Compound; System; Method; Remark; Result
amorphous SiO2 with 4.1 OH per nm²; "H2 adsorbed on a full inhibitor layer of (dimethylamino)dimethyl(octyl)silane (bound by SiMe2(nOct)(NMe2) + H* → SiC10H23* + C2H7N; 2.8 per nm²), 1.45 nm² cell"; r²SCAN+rVV10; "one patch of a glass that a learned potential made; the reference surface relaxed to a lower form; the slab has a lower form"; "difference in cell dipole moment, after minus before adsorption (positive if its positive end points outward) -0.05 e Å; ΔE_ZPE of adsorption 0.07 eV; harmonic ΔS of adsorption at 250 °C and 1 bar -87 J/(mol K)"
bare Cu(100); inhibitor layer of butanethiol (bound by BuSH → C4H9S* + ½ H2), 1.01 nm² cell; RPBE//r²SCAN+rVV10; r2SCAN+rVV10 missed its lab check on layers' densities and losses; saturation coverage, until sites run out or further molecules gain over 1.3 eV less than the first 4.9 molecules per nm²
TiN(100) (clean surface); "reaction MoCl5 → MoCl4* + Cl* at a full inhibitor layer of benzoic acid (bound by PhCOOH → C7H5O2* + ½ H2; 5.6 per nm²), 1.78 nm² cell, gas at 10 Pa"; transition-state theory on rev-vdW-DF2//r²SCAN+rVV10; "not checked against measurements; a surface atom is drawn up, over an unknown barrier; each molecule is taken to wait as the bound ion; from a constrained structure, not a true saddle; the adsorbed precursor is ionized, so this holds only at about one per cell; with estimated vibrations"; "kB T² d ln k/dT for the reaction from the adsorbed state at 400 °C 6.33 eV; log10 of the forward rate constant from the adsorbed state (s⁻¹) at 400 °C -36.6"
chlorinated m-HfO₂(-111) (2.3 terminal Cl/nm², 6.9 bridging Cl/nm²); aniline adsorbed, 1.31 nm² cell; rev-vdW-DF2//r²SCAN+rVV10; "not checked against measurements; includes the strain of a crowded layer"; molecular ΔE_ads (negative for binding) -0.60 eV
bare Ru(0001) surface; "reaction TiBr4 → TiBr3* + Br* at a full inhibitor layer of (dimethylamino)trimethylsilane (bound by SiMe3(NMe2) → SiC5H14N* + ½ H2; 1.9 per nm²), 1.57 nm² cell, gas at 10 Pa"; transition-state theory on rev-vdW-DF2//r²SCAN+rVV10; "not checked against measurements; from a constrained structure, not a true saddle; the inhibitors move aside, over an unknown barrier; the top may be a constrained point on the way into the layer; with estimated vibrations"; log10 of the back-reaction rate constant in s⁻¹ at 400 °C -2.1
bare W(110) surface; "reaction [C6H12BO2]* + Hf(NMe2)4 → NMe2* + [C6H12BO2]Hf(NMe2)3* (Hf(NMe2)4 = tetrakis(dimethylamido)hafnium) at a full inhibitor layer of pinacolborane (bound by HBpin → BC6H12O2* + ½ H2; 2.7 per nm²), 1.48 nm² cell"; optB88-vdW//r²SCAN+rVV10; "not checked against measurements; from a constrained structure, not a true saddle"; "energy of the transition state with respect to the separated reactants 4.01 eV; transition-state energy relative to the adsorbed state 4.99 eV"